Calculated properties

ωB97M-V/SMD//B3LYP-D4 with no outer waters gives [Cd(HPO4)(H2O)5] in water (distorted octahedral, singlet, ligand bound by 1 phosphoryl O, protonated at phosphoryl O; ligand, in any protonation state: phosphate) a Wiberg bond order from Cd to the ligand's phosphoryl O of 0.14, a lowest Wiberg bond order from Cd to water of 0.09 and a highest Wiberg bond order from Cd to water of 0.12.